Sn2Ge2AsS2Cl (space group Pm) by rev-vdW-DF2 => average distance from Sn to its 3 nearest neighbors 2.733 angstrom, average distance from Ge to its 3 nearest neighbors 2.509 angstrom
strontium (Sr), (10-10) surface slab, ~11 Å thick, outermost Sr replaced by Pb by HSE => calculated bandgap energy 0.00 eV